Simulation summary

| crystal | space group | case | functional | remark | result |
|---|---|---|---|---|---|
| gaseous ZrCl4(AsH3) | - | name: (arsine)tetrachlorozirconium | CCSD(T)//ωB97X-D3(BJ) | not checked against measurements | IP_vert 10.49 eV; IP_ad 9.62 eV; vertical electron affinity EA_v 1.02 eV; adiabatic electron affinity Eea 1.50 eV; vertical detachment energy (VDE) of the anion 1.90 eV |
| surface reaction Al(C2H5)3(ads) + RuCl4(ads) → Al(C2H5)3Cl(ads) + RuCl3(ads) on Al/Ru-terminated RuAl(110) | - | - | optB88-vdW//rev-vdW-DF2 | the same calculation in rev-vdW-DF2 missed its lab check; close to its periodic image, so may depend on the cell's size; the path's real top is probably higher; only an estimate, as no saddle converged; further bonds break past the saddle | activation energy relative to the separately adsorbed reactants 1.80 eV |
| non-crystalline Ga-Zn oxide of metal composition Ga:Zn = 1:5 | - | random O atom, defect-free | r²SCAN with a full core hole | such values missed their lab check; a learned potential made the glass | O K-edge absorption onset averaged over the 22 sites bonded to 1 Ga and 3 Zn (0.25 Mb threshold, 1 eV broadening, calibrated to the measured ZnO peak) 532.43 eV; site-averaged O K-edge XANES onset energy (24 sites with 4 Zn nearest neighbors, 0.25 Mb cross-section criterion, 1 eV broadening, energy scale aligned with the measured ZnO peak) 532.10 eV; O K-edge NEXAFS centroid position (528 to 548 eV, broadened by 1 eV, energy axis calibrated on the experimental ZnO peak, mean of 56 absorbing sites) 538.62 eV; lowest O K-edge XAS centroid among 56 sites (528–548 eV window, 1 eV broadening, aligned to the experimental peak of ZnO) 538.20 eV; normalized first moment of the O K-edge XAS over 528–548 eV (1 eV broadening, energy axis aligned to the experimental ZnO peak, highest of 56 sites) 539.12 eV; dispersion (1 s.d.) of oxygen K-edge X-ray absorption centroids across 56 sites 0.22 eV |
| AlH3(N(CH3)3) adsorbed on Al-terminated Al3Ta(110) precovered with 5.7 I per nm² | - | 1.4 nm² cell | RPBE//rev-vdW-DF2 | the same calculation in rev-vdW-DF2 missed its lab check on clean surfaces; the layer rearranges into a higher form than its reference, and a lower one may exist; an adsorbed state may be short-lived | Ead (negative = bound) -0.28 eV |
| a-In–Ga–Zn–O with cation ratio In:Ga:Zn = 1:3:2 | - | O atom (bonded to 3 Ga; 3.02 Å from the defect) at an O vacancy (charge +2; the missing O was bonded to 1 In, 1 Ga and 2 Zn; nearest metals Ga at 1.9 Å, Zn at 2.3 Å, Zn at 2.3 Å, In at 2.8 Å and Zn at 3.4 Å) | r2SCAN meta-GGA | such values missed their lab check; a learned potential made the glass | ¹⁷O quadrupole coupling constant (C_Q) 6.20 MHz; quadrupolar asymmetry 0.34 |
| amorphous Ru36Ta24N40 | - | melt-quenched | LDA on PBEsol geometries | its elements have begun to separate, so it may depend on the cell's size; a learned potential made the glass | density of states at the Fermi level 0.49 states/(eV atom) |
| Nb substituted for one Mo atom 4.6 Å beneath the Mo/Si-terminated tetragonal MoSi2(110) surface | - | - | RPBE on rescaled rev-vdW-DF2 geometries | the same calculation in rev-vdW-DF2 missed its lab check on pure metals | E_sub (Nb replacing Mo, solid Nb and Mo as references) 0.20 eV |
| cubic aluminum (Al) | No. 225 | solute Si on the (111) surface, unreconstructed, with the B step (close-packed, with a triangular microfacet), on the vicinal (332) surface with terraces 13.1 Å wide, one Si per 8.5 Å of step, relative to Si in place of a top-layer Al atom in the terrace's middle | RPBE on rescaled PBEsol geometries | not checked against measurements; sensitive to the k-mesh | site energy E_site of an impurity substituting for a host Al atom in the step-edge row -0.10 eV; substitutional site energy at a surface-layer Al position at the step bottom 0.12 eV; site energy of the solute adsorbed at the step, with a bulk reservoir for the extra aluminum atom -0.34 eV; site energy of the solute adsorbed on the terrace, with a bulk reservoir for the extra aluminum atom 0.25 eV |
| orthorhombic titanium monosilicide (TiSi) | No. 62 | Ru diffusion via vacancies, on Ti's site, paired with a vacancy of Ti, axes b < c < a | r2SCAN meta-GGA | not checked against measurements; activation energies built on it missed their lab check | migration energy along [010] 3.30 eV; upper bound on the migration barrier for three-dimensional diffusion 3.76 eV; highest transition-state energy among the impurity hops, referenced to the ground-state impurity–vacancy complex 2.73 eV |
| Sb-site-doped InSb (F-43m) with 4.5×10²⁰ Bi atoms per cm³ (3.12% of that sublattice) | - | periodic array of neutral dopants, at the undoped r2SCAN+rVV10 lattice, no spin-orbit coupling | HSE06 on r²SCAN geometries | not checked against measurements | root-mean-square matrix element for electron scattering by dopants, multiplied by the cell volume, at wavevector transfer 0.83 Å⁻¹ and 0.74 eV from the band edge 20 eV Å³ |
| amorphous GeSe | - | reaction Ge-Ge + NH3 → Ge-NH2 + H-Ge of one molecule with one Ge-Ge bond, at one 2.64 Å bond picked as typical, with the attacked Ge bonded to 2 Se and 1 Ge, and the leaving Ge to 2 Se and 2 Ge at angles of 109°, 111° and 131° to the bond | PBE0-D3(BJ) on r²SCAN+rVV10 geometries | a learned potential made the glass | computed supercell bandgap at the Γ point prior to insertion of the molecule 1.99 eV; computed Γ-point band gap of the supercell in the pre-reaction complex 1.89 eV; computed Eg(Γ) at the transition state 1.87 eV; computed supercell band gap at Γ in the product state 1.89 eV |
| tetragonal (P42/nmc) ZrO2 with La on 6.25% of the cation sites, Sc on 6.25% of the cation sites and compensating vacancies on 3.12% of the O sites | - | stress-free, one quasi-random Zr28La2Sc2O62 cell | r2SCAN meta-GGA | not checked against measurements; the tetragonal cell is distorted, and is tetragonal only on average; the cell is held, and may deform if free | average high-frequency dielectric constant ε∞ 4.99 |
| (100) surface of Si0.5Ge0.5 in the 2×1 reconstruction with one F at each end of every dimer | - | etch step (*Si)SiF3 + *Ge-F → *Si-*Ge + SiF4(g), where the two that stay were already bonded before the step (SiF4 leaving, with a neighbour's F; once the site has reacted with 2 F2), at the Si that starts bonded to F at 1.56, F at 1.58, F at 1.60 and Si at 2.33 Å, whose 2.33 Å bond breaks, 1.22 nm² cell | rev-vdW-DF2//r²SCAN+rVV10 | not checked against measurements; may include the relief of strain in an etched pit; one random arrangement of the alloy | reaction energy to the adsorbed products, before desorption -0.04 eV |
| H:Si(001)-2×1 | - | band of the bend of SiH bonded to two Si and Sn (the lower in wavenumber of 2 such; one mode per cell) at the reacting site before the step H* + H* → H2(g) (at neighbouring atoms of two dimers in one row (Si-H and Sn-H)), 2.4 nm² cell | DFT (PBEsol) | not checked against measurements; rough, from few k-points | IR intensity per cell summed over both in-plane directions 150 km/mol |
| monoclinic gallium oxide | - | Mg at the Ga position next to Mg at the Ga position, charge +1, spin 3/2, on the Ga site with 6 O at a mean 2.00 Å and the Ga site with 6 O at a mean 2.00 Å, about C1 symmetry, nucleus: Ga with 4 O at 1.81 to 1.91 Å, 3.63 Å from the atom with the most spin | r²SCAN on HSE06 geometries | - | ⁶⁹Ga quadrupole coupling constant 28.1 MHz; Voronoi atomic spin population ρ -0.006 electrons |
| clean GaN(10-10) | - | ordered monolayer of C6H6O (R-OH → RO* + H*, R = phenyl, H* on a surface anion) | r²SCAN+rVV10 on rev-vdW-DF2 geometries | this kind of calculation missed its lab check | most stable coverage by energy per molecule (among 2.43, 3.04 and 4.06) 3.04 molecules/nm² |